First-principles data

BaCaAg2Zn2 (No. 164) was studied in optB88-vdW, where its density of states within about 0.2 eV of the Fermi level equals 0.603 states/eV per atom. VCo2Zn (No. 123) (sheared by +3% between the [110] and [001] axes) was studied in r2SCAN meta-GGA, where its mean distance to the nearest neighbour equals 2.402 Å, its shortest distance from Zn to its first shell of neighbours equals 2.480 Å and its longest distance from Zn to its first shell of neighbours equals 2.888 Å. LaNiZn (P4/nmm) was studied in DFT (PBEsol), where its volume equals 19.4 Å³ per atom. CsBe4As3 (P4/mmm) was studied in r2SCAN meta-GGA, where its density equals 4.324 g/cm³, its mean distance to the nearest neighbour equals 2.456 Å, its lattice constant a equals 3.811 Å, its lattice constant c equals 10.41 Å and its mean distance from the Be site to its 9 nearest neighbours equals 2.559 Å. Within HSE06 hybrid DFT, ScGa3O6 (No. 187) is found to have a calculated band gap of 3.80 eV. AlBN2 (No. 115) (under 7.5 GPa pressure) was studied in r2SCAN meta-GGA, where its lattice constant a equals 2.772 Å, its lattice constant c equals 8.140 Å, its density equals 3.494 g/cm³, its mean distance to the nearest neighbour equals 1.698 Å, its shortest distance from Al to its first shell of neighbours equals 1.814 Å and its longest distance from Al to its first shell of neighbours equals 1.822 Å. AuGaO2 (No. 194) was studied in r2SCAN meta-GGA, where its formation energy equals -1.33 eV per atom. Ta2ZnAl (No. 38) was studied in DFT (PBEsol), where its bulk modulus equals 171 GPa. InGa3NP2As (No. 25) (+1.5% biaxial strain parallel to (001)) was studied in HSE06 hybrid DFT, where its calculated smallest direct gap equals 0.715 eV. Within r2SCAN meta-GGA, ScInN2 (P4/nmm) (+0.75% biaxial strain in the (001) plane) is found to have a lattice constant a of 3.270 Å, a lattice constant c of 9.125 Å, a density of 6.392 g/cm³, a mean distance to the nearest neighbour of 2.245 Å, a shortest distance from N to its first shell of neighbours of 2.194 Å and a longest distance from N to its first shell of neighbours of 2.325 Å. Rb2ZrCl2I4 (C2/m) (+0.5% biaxial strain in the (001) plane) was studied in HSE06 hybrid DFT, where its volume equals 40.6 Å³ per atom. Ti2CS (No. 160) was studied in HSE06 hybrid DFT (remark: doubtful: the average over energy may be far from the value at the Fermi level itself, and can even change the other way), where its density of states within about 0.2 eV of the Fermi level equals 0.115 states/eV per atom. Within B1WC, MnCdTe2 (No. 115) is found to have a highest zone-centre vibration of the computed cell of 189.8 cm⁻¹ and a largest spin moment on one atom of 4.437 μB. NiNb (No. 11) was studied in AM05, where its density of states within about 0.2 eV of the Fermi level equals 1.081 states/eV per atom and its mean Fermi velocity equals 2.990 10⁵ m/s. Within r2SCAN meta-GGA, MgZnO2 (No. 12) (under 2.5 GPa pressure) is found to have a volume of 9.4 Å³ per atom. Within r2SCAN meta-GGA, NbMo (No. 227) is found to have a phonon-limited resistivity at 300 K of 5.3 μΩ cm.